{"formula": "the reaction RhCp(CO)2* + O* → RhCp(CO)* + CO2* on Rh(100)", "xc": "harmonic transition-state theory on optB88-vdW//rev-vdW-DF2", "remark": "the same calculation in rev-vdW-DF2 missed its lab check on barriers; an adsorbate's ring lies on the surface, and has nearly left its metal; only an estimate, as no saddle converged", "log10 of the forward rate constant in s⁻¹ (200 °C, per site at unit coverages)": -0.7, "log10 of the forward rate constant in s⁻¹ (300 °C, per site at unit coverages)": 1.5, "log10 of the forward rate constant in s⁻¹ (400 °C, per site at unit coverages)": 3.1}
{"formula": "bulk MnCl2", "sg": "R-3m", "case": "etch reaction MnCl2(s) + CH3OH(g) → MnCl(OCH3)(g) + HCl(g)", "xc": "ωB97M-V//r²SCAN+rVV10", "remark": "only r2SCAN+rVV10 has a lab check's verdict", "overall reaction energy per atom removed [eV]": 3.37}
{"formula": "zinc-blende GaP", "sg": "F-43m", "case": "Mg on Ga's site next to interstitial H, charge 0, Cs symmetry, local vibrational mode: the highest of 6, mainly a stretch of P-H", "xc": "HSE06 at r²SCAN's lattice", "remark": "the cell may be too small; rough, as the stretch pulls hard on its neighbours", "harmonic wavenumber (64-site cell, one k-point) [cm-1]": 2487}
{"formula": "Ag interface diffusion at the Ir(111) ∥ α-quartz SiO₂(0001) CSL interface (O-terminated)", "case": "domain-matched at 13:4 surface unit cells, 13.9° twist, SiO₂ carrying strains of -0.4% and -0.4%", "xc": "DFT-PBEsol", "remark": "the same calculation in r2SCAN missed its lab check; an idealized interface", "energy of the substitutional Ag above the most stable state of Ag there [eV]": 0.00, "energy of the pair of substitutional Ag and a vacancy on Ir sites above the most stable state of Ag there [eV]": 0.13, "energy of the Ag interstitial or interstitialcy above the most stable state of Ag there [eV]": 0.82}
{"formula": "a shorted capacitor of wurtzite Zn0.67Mg0.33O (0001) between V-ended VN(111) electrodes", "case": "8 cation planes thick, ordered alloy with zigzag chains of the rarer cation, rock-salt VN strained to fit the film, single domain", "xc": "r²SCAN+rVV10", "remark": "not checked against measurements; an electrode reconstructed; an interface reacted; carriers spilled into the film in r2SCAN+rVV10, so barriers and fields reflect a pinned band edge, not the interface", "out-of-plane electric field in the film (negative if it opposes the polarization) [MV/cm]": 10.0}
{"formula": "protolytic elimination of CH₄ from Pt(CH₃)(NH₂)(CO)₂ + NH₃ to form Pt(NH₂)₂(CO)₂ in the gas phase", "xc": "PW6B95-D3(BJ)//ωB97X-D3(BJ)", "remark": "the same calculation in ωB97M-V missed its lab check on transition metals' reaction enthalpies", "reaction enthalpy at 298 K [kJ/mol]": 2.2}
{"formula": "GaAlAs₂ (space group P-4m2) with 6.25% of the As atoms replaced by Se (1.4×10²¹ cm⁻³)", "case": "ordered alloy, periodic dopants in charge state q = 0, undoped lattice parameters from r2SCAN, w/o SOC", "xc": "LAK on r²SCAN geometries", "remark": "the same calculation in HSE06 missed its lab check", "calculated change in the band gap (undoped host with as many electrons in jellium) [eV]": -0.005}
{"formula": "alpha-alumina", "case": "Y_Al-V_O complex, charge 0, atom: O with 3 Al at 1.83 to 1.93 Å and 1 Y at 2.44 Å, 2.4 Å from the defect", "xc": "HSE06 ΔSCF on r²SCAN geometries", "remark": "such values missed their lab check", "core-level O 1s binding-energy shift (relative to the perfect crystal) [eV]": -0.54}